{"formula": "pristine β-Ga₂O₃(010)", "case": "etch step Cl2(g) → Cl (on 1 O) + Cl (on 2 Ga), with the surface's O-Ga formed (Cl2 breaking its Cl-Cl bond), cell area 1.37 nm²", "xc": "r2SCAN+rVV10", "remark": "the surface is metastable, as it has a lower form; charges from the smooth valence density", "net charge of the gas-derived atoms at the transition state from Bader analysis [e]": -0.24, "total Bader charge Q of the gas-derived atoms in the adsorbed-product structure [e]": -0.35}